La2PdAu (No. 26) | r²SCAN | nearest-neighbour Pd–Au distance: 3.03 Å | nearest-neighbour La–Pd distance: 3.04 Å | nearest-neighbour La–Au distance: 3.11 Å